Computed values

HfTa5Mo4 [No. 123]
functional: MS-B86bl
remark: doubtful: it includes the strain energy of another functional's geometry
formation energy from the elements: -0.12 eV atom⁻¹

Fr2MoOCl5 [No. 107]
functional: PBEsol
formation energy from the elements: -1.64 eV atom⁻¹

Hf3Zr3GaBi2 [P-62m]
functional: r2SCAN
formation energy from the elements: -0.48 eV atom⁻¹

Ti3Pd3Ge2Si [P-62m]
functional: SevenNet-l3i5 (machine-learned potential)
formation energy from the elements: -0.74 eV atom⁻¹

GeS [No. 186]
functional: rVV10
formation energy from the elements: -0.38 eV atom⁻¹
measured: GeS (orthorhombic, Pnma): formation enthalpy -69 kJ/mol

PbCdHg2Se4 [No. 121]
functional: HSE06
formation energy from the elements: -0.42 eV atom⁻¹

Cu3Au3Ag2In6Sn2 [No. 42]
functional: PET-MAD-S 1.6 (machine-learned potential)
formation energy from the elements: -0.03 eV atom⁻¹

Sc2CuGe2 [No. 12]
functional: HSE06
remark: doubtful: it includes the strain energy of another functional's geometry
formation energy from the elements: -0.75 eV atom⁻¹

InGa3Al4N6P2 [No. 8]
functional: PBEsol
formation energy from the elements: -0.62 eV atom⁻¹

ZnTiF6 [No. 148]
functional: HSE06
remark: doubtful: it includes the strain energy of another functional's geometry
formation energy from the elements: -3.20 eV atom⁻¹

hexagonal perovskite Ba5Nb4O15
functional: HSE06
remark: doubtful: it includes the strain energy of another functional's geometry
formation energy from the elements: -3.02 eV atom⁻¹

Sn2ZrF8 [No. 12]
functional: r2SCAN+rVV10
remark: doubtful: it includes the strain energy of another functional's geometry
formation energy from the elements: -3.15 eV atom⁻¹

CaLa2RhS2O4 [No. 2]
functional: r2SCAN
formation energy from the elements: -2.42 eV atom⁻¹

Cs3RbBr4F4 [Amm2]
functional: r2SCAN
formation energy from the elements: -2.02 eV atom⁻¹

V2MoSi [No. 40]
functional: r2SCAN+D3(BJ)
remark: doubtful: it includes the strain energy of another functional's geometry
formation energy from the elements: -0.55 eV atom⁻¹

InSbS3 [No. 12]
functional: SevenNet-l3i5+D3(BJ) (machine-learned potential)
formation energy from the elements: -0.47 eV atom⁻¹